Within DFT-r2SCAN, Ge on Hf's site in HfZrO4 (space group Pc) (net spin 1 μB at charge -1 and 0 μB at charge -2) (remark: one charge is never the lowest (negative U); the host also self-traps holes; such barriers missed their lab check, and real ones can be far lower) is found to have a classical hole capture barrier at charge -2 from the configuration coordinate diagram of 0.84 eV and a Marcus-theory energy barrier to hole capture, initial charge -2 of 0.67 eV.
A Ga atom (neighbours O at 1.83, 1.83, 1.84 and 1.85 Å; nearest metal Ga at 3.02 Å) in gallium zinc oxide (amorphous, 1 Ga per 1 Zn) (defect-free, melt-quenched sample 5) was studied in LAK ΔSCF on r2SCAN geometries (remark: not checked against measurements; a learned potential made the glass), where its Ga 2p binding energy relative to the average for gallium in the defect-free film equals -0.27 eV.
Within PBE0-D3(BJ) on r2SCAN+rVV10 geometries, the reaction Zr-O + HBr → Zr-Br + H-O of one molecule with one Zr-O bond in Zr2Al2O7 in the amorphous state (for cleavage of one typical Zr–O bond of length 2.19 Å, Zr center bound to 7 O, departing O bound to 1 Al and 3 Zr, angles at O of 101°, 105° and 114° to the bond) (remark: a learned potential made the glass; the highest of 2 saddles; the attacked bond doesn't fully break) is found to have a calculated transition-state band gap at Γ of 5.56 eV.
Within optB86b-vdW, an antiparallel bilayer of GaSe-type AlS on GaS in AbbA CbbC stacking (atomic planes listed from the bottom, A/B/C for anions, layers strained to share one in-plane unit cell) (remark: not checked against measurements) is found to have a valence-band maximum (VBM) vs. vacuum above the slab of -6.129 eV and a vacuum-aligned CBM (top-side vacuum reference) of -4.294 eV.
Within DFT-HSE06, the Se-H pair (Se_S–H_i) in 2H-molybdenum disulphide (2H polytype, at the measured lattice, charge 0, C1 symmetry, local vibrational mode: the 2nd highest of 3, a bend or wag of H across its bond to S) is found to have an ω_harm of 651 cm⁻¹.
The Ge-vacancy pair (Ge_Al–V_O) in alpha-aluminum oxide (space group R-3c) (spin state with total moment 0 μB for defect charge +3 and 1 μB for defect charge +2, metastable form of the defect at charge +3) was studied in HISS (remark: one charge is never the lowest (negative U); the pair isn't bound at some charges; such values missed their lab check), where its relaxation energy in charge state +3, from the equilibrium geometry of charge state +2 equals 1.85 eV, its electron–phonon coupling strength (Huang–Rhys factor) in charge state +3, from the geometry of charge state +2 equals 40, its effective phonon energy at charge +3, +3/+2 configuration coordinate equals 40 meV, its relaxation energy in charge state +2, from the equilibrium geometry of charge state +3 equals 1.89 eV, its electron–phonon coupling strength (Huang–Rhys factor) in charge state +2, from the geometry of charge state +3 equals 41 and its effective phonon energy at charge +2, +3/+2 configuration coordinate equals 40 meV.
Ge on Si's site next to a vacancy of O in alpha-quartz SiO2 (space group P3221) (net spin 1 μB at charge +1 and 0 μB at charge 0, in a metastable form at charge 0) was studied in HISS (remark: one charge is never the lowest (negative U)), where its mass-weighted displacement ΔQ between charge states +1 and 0 equals 3.37 amu^½ Å and its largest atomic displacement between the +1 and 0 charge states equals 0.36 angstrom.
Within PBEsol ΔSCF on HSE06 geometries, a Hf atom (bonded to 6 O at 2.02 to 2.16 Å; 2.3 Å from the defect's centre; 6.5 Å into the orthorhombic Hf0.5Zr0.5O2 from the interface) at an O vacancy (charge +2; 5.9 Å into the orthorhombic Hf0.5Zr0.5O2 from the interface) in a stack of o-Hf0.5Zr0.5O2(100) on a-SiO2 (remark: atoms' shifts narrowly missed their lab check; one small model of the interface; the alloy is an ordered stand-in; the frozen core made Hf's shifts 21% too large in test molecules) is found to have a ΔBE Hf 4f vs. the mean reference line in pristine orthorhombic Hf0.5Zr0.5O2 of 0.29 eV, an initial-state contribution to the Hf 4f core-level shift, referenced to the mean line in defect-free orthorhombic Hf0.5Zr0.5O2 of 0.32 eV and a final-state (screening) component of the Hf 4f binding-energy shift with respect to the mean peak position inside the orthorhombic Hf0.5Zr0.5O2 without the defect of -0.03 eV.
Within LAK on r2SCAN geometries, an O atom (bonded to 2 In and 1 Ga; 3.29 Å from the defect) at an O vacancy (charge +2; the missing O was bonded to 1 In, 2 Ga and 1 Zn; nearest metals In at 2.0 Å, Ga at 2.3 Å, Zn at 2.4 Å, Ga at 2.4 Å and In at 2.7 Å) in amorphous In-Ga-Zn oxide (In:Ga:Zn = 1:3:2) (remark: such values missed their lab check; a learned potential made the glass; includes a lasting rearrangement of the glass) is found to have a C_Q(¹⁷O) of 3.62 MHz.
Within DD-PBE0 on HSE06 geometries, substitutional vanadium on the Hf site in zircon-type hafnium orthosilicate (charge 0, spin 1/2, about D2d symmetry, nucleus: Si with 4 O at 1.63 Å, 2.94 Å from the atom with the most spin, mean of 2 alike) (remark: the isotropic part lacks core polarization) is found to have an isotropic part of the ²⁹Si hyperfine tensor of -2.74 MHz and a ²⁹Si anisotropic hyperfine parameter b (with A∥ = a + 2b) of -0.68 MHz.
the aqueous oxidation of the Si-Si bond of Si(SiH3)F2-SiH3 (a cluster model of silicon) by H2O2 (6 further explicit waters, etchant at 1 mol/L, multistep oxidation) was studied in ωB97M-V/SMD//B3LYP-D4 (remark: this method missed its lab check; in ωB97M-V/SMD it lies below a neighboring minimum, so is no barrier from that side), where its free energy of TS1 (Si–O formation with H transfer) relative to the isolated reactants at 25 °C equals 27.9 kJ mol⁻¹.
Within DFT-PBEsol, the band of the Al-N stretch of NH2 bonded to Al (mixed with the motion of the slab's own bonds; the lower in wavenumber of 2 such; 5 modes per cell) at the reacting site before the step N-H* + MoO2Cl2 → N-MoO2Cl* + HCl on (10-10) surface of AlN with one NH2 group bonded to each outermost aluminum and one hydrogen atom to each outermost nitrogen (lateral cell size 0.9 nm²) is found to have an intensity-weighted mean harmonic frequency of 696 cm⁻¹.
V_Ga + 3 H near the Al2O3/GaN(0001) interface (3.4 Å deep in GaN, interface 1, Ga-face (0001) GaN/Al2O3) was studied in DFT-HSE06 (remark: one site in one model; the defect moves or rebonds away from this site; includes a wider rearrangement of the stack; not checked against measurements), where its energy released on binding 3 free H atoms at constant charge +2 equals 11.00 eV, its energy released on binding 3 free H atoms at constant charge +1 equals 13.37 eV, its binding energy w.r.t. 3 gas-phase H atoms (positive when bound), Fermi level at the valence band edge of GaN equals 9.25 eV and its binding energy relative to 3 free H atoms (positive if bound), Fermi level at mid-gap of GaN equals 13.22 eV.
Within DFT-r2SCAN, an O atom (bonded to 2 In, 1 Ga and 1 Zn; 2.76 Å from the defect) at an O vacancy holding two H (charge +2; as one H on metal and a hydroxyl; the missing O was bonded to 1 In, 1 Ga and 1 Zn; nearest metals Ga at 1.7 Å, In at 2.3 Å, Zn at 2.4 Å, In at 3.3 Å and Zn at 3.4 Å) in a-InGaZnO (In:Ga:Zn = 2:1:2) (remark: not checked against measurements; a learned potential made the glass; without the cell's charged background, about 0.2 eV higher per unit of positive charge; with the core hole its sign may differ) is found to have an initial-state chemical shift of the O 1s binding energy from its mean in the defect-free film of 0.71 eV and an initial-state O 1s core-level binding energy shift relative to the same atom in the defect-free structure of 0.04 eV.
Within HSE06 on r2SCAN geometries, BP:Ge (F-43m, [Ge] = 2.7×10²¹ cm⁻³, 6.25% of the P sublattice) (neutral dopants arranged periodically, fixed undoped r2SCAN cell, without spin-orbit interaction) (remark: this method missed its lab check) is found to have a calculated band-gap change ΔEg for jellium hole doping of the pure host to the same carrier concentration of -0.044 eV, an optical mass of the pristine host at the same hole density with compensating jellium of 0.434 m0 and an unscreened plasmon energy of the undoped host at matched hole density in a homogeneous neutralizing background of 2.92 eV.
Within r2SCAN + T-matrix and Boltzmann transport, substitutional Ge on the Te site (Ge_Te) in cubic zinc telluride (q = -2, defect density 1×10²⁰ cm⁻³, without phonon-carrier scattering) (remark: this method missed its lab check on dopants that give free carriers; the defect's scattering is probably a little low; the change in the bonds probably reaches beyond the atoms calculated) is found to have an average phonon-defect scattering rate at 0.5 THz due to force-constant changes only of 0.028 ns⁻¹, an average phonon-defect scattering rate at 1 THz due to force-constant changes only of 1.3 ns⁻¹, an average phonon-defect scattering rate at 1.5 THz due to force-constant changes only of 44 ns⁻¹ and an average phonon-defect scattering rate at 2 THz due to force-constant changes only of 36 ns⁻¹.